Simulation summary

Task: estimate the r2SCAN+U result for MgFeGe2O6 [P21/c].
Answer: atomic volume 12 Å³/atom

Task: estimate the DFT-r2SCAN result for Cu2MgIn2S5 [#8].
Answer: stiffness matrix element C11 114 GPa, stiffness matrix element C12 38.6 GPa, stiffness matrix element C13 55.4 GPa, stiffness matrix element C22 117 GPa, stiffness matrix element C23 57.0 GPa and stiffness matrix element C33 93.8 GPa

Q: What does r2SCAN+U+rVV10 give for K2NaCrCl6 [Fm-3m]?
A: The energy above the convex hull is 16 meV atom⁻¹ and the mass density is 2.45 g/cm^3.

Q: What does DFT-r2SCAN give for V2NiRh [#123]?
A: The average Bader volume of V is 10.0 Å3, the average Bader volume of Ni is 12.8 Å3 and the average Bader volume of Rh is 17.1 Å3.

Task: estimate the DFT-HSE06 result for K2Na2Gd4Nb2O13 [#15].
Answer: theoretical band gap 5.5 eV

Task: estimate the DFT-r2SCAN result for CsCuRhF6 [#74].
Answer: formation energy per atom -2.2 eV per atom

Q: What does DFT-r2SCAN give for Zr4AuC2S [#187]?
A: The formation energy per atom is -1.2 eV per atom.

Task: estimate the DFT-r2SCAN result for WMnCo [Imma].
Answer: formation energy per atom 0.1 eV per atom

Q: What does DFT-r2SCAN give for Sc2FeRu4RhB2 [#127]?
A: The formation energy per atom is -0.6 eV per atom.

Q: What does r2SCAN+U give for Cu2FeSbO6 [Ibca]?
A: The atomic volume is 11 Å³/atom.

Task: estimate the DFT-r2SCAN result for Na4AuTl [#69].
Answer: intensity reflection coefficient at 450 nm 70 %, intensity reflection coefficient at 550 nm 75 %, intensity reflection coefficient at 633 nm 72 % and intensity reflection coefficient at 650 nm 70 %

Q: What does r2SCAN+rVV10 give for KLi2YI6 [R3]?
A: The avg. Bader charge (K) is 0.82 e, the avg. Bader charge (Li) is 0.91 e, the avg. Bader charge (Y) is 1.99 e and the avg. Bader charge (I) is -0.77 e.